* MgSi₈N₁₀ (C2/m): r2SCAN E_form -1.02 eV/atom
* ZnBe₂O₃ (Cmc2₁), temperature: 300: Boltzmann equation in r2SCAN orientationally averaged κ_lat at room temperature from r2SCAN 31.7 W m-1 K-1, smallest principal value of the lattice thermal conductivity tensor at room temperature from the Boltzmann transport equation with r²SCAN 28.74 W m-1 K-1, ratio of largest to smallest principal lattice thermal conductivity at room temperature from the phonon Boltzmann equation at the r²SCAN level 1.19, average frequency-normalised phonon linewidth at room temperature (Boltzmann transport, r2SCAN) 0.79 %, relative coherence contribution to the lattice thermal conductivity at room temperature (BTE, r2SCAN) 1.20 %